{"compound": "IrGa on SiGe(001)", "method": "r2SCAN with HSE06 band edges", "remark": "this method failed its lab check", "n-type SBH [eV]": 0.83, "p-type SBH [eV]": 0.20}
{"compound": "La2Sb–Ga2AsP(001) interface", "method": "r2SCAN with HSE06 band edges", "remark": "this method failed its lab check", "n-type SBH [eV]": 0.75, "p-type SBH [eV]": 1.06}
{"compound": "ScB2–InAlP2(110) interface", "method": "r2SCAN with HSE06 band edges", "remark": "this method failed its lab check", "n-type SBH [eV]": 1.09, "p-type SBH [eV]": 1.14}
{"compound": "Fm-3m ScAs(100) on P21/m Bi2In4S9(001)", "method": "r2SCAN+rVV10", "remark": "this method failed a lab check: work of separation", "work of separation (WoS) [J/m²]": 0.92}
{"compound": "NbTe2(20-1) [C2/m]/TaC(100) [Fm-3m]", "method": "r2SCAN+rVV10", "work of separation (WoS) [J/m²]": 1.05, "minimum atom–atom distance between film and substrate [Å]": 2.95, "work function of the film minus that of the substrate [eV]": 1.30}
{"compound": "amorphous B2Ca2O5/GaN interface", "method": "r2SCAN", "remark": "a learned potential made the glass", "density ρ of the insulating film [g/cm3]": 2.372, "ion-clamped dielectric constant of the insulator": 2.517}
{"compound": "YCuS2(100) [Pnma]/Ga2O3(100) [C2/m] stack", "method": "r2SCAN+rVV10 with HSE06 band edges", "barrier height for holes going from the film to the substrate [eV]": 2.72, "barrier height for electrons going from the substrate to the film [eV]": 1.21}
{"compound": "Fm-3m NbN(100) on Fm-3m LiF(100)", "method": "r2SCAN+rVV10 with HSE06 band edges", "remark": "this method failed a lab check: a barrier's change between two metals on one substrate", "n-type SBH [eV]": 4.95, "p-type SBH [eV]": 6.90}
{"compound": "monolayer InSe stacked on monolayer CdPSe3", "method": "r2SCAN+rVV10 with HSE06 band edges", "barrier height for electrons going from the bottom layer to the top layer [eV]": -0.203}
{"compound": "Pm-3m BaZrO3(100) on Fm-3m Au(100)", "method": "r2SCAN+rVV10", "remark": "this method missed its lab check", "optical dielectric constant of the film along the surface normal": 4.51}
{"compound": "β-In0.25Ga1.75O3/β-Al0.25In0.5Ga1.25O3 on β-Al0.25In0.5Ga1.25O3(−201)", "method": "a dielectric-dependent hybrid with spin–orbit coupling", "barrier height for electrons going from the first layer to the second layer [eV]": 0.136, "computed Eg(first layer) [eV]": 4.600, "computed Eg(second layer) [eV]": 4.548}
{"compound": "Pm-3m Cu3Au(111) on C2/m CuNbO3(021)", "method": "r2SCAN+rVV10", "minimum atom–atom distance between film and substrate [Å]": 1.96, "interfacial dipole energy [eV]": 0.12}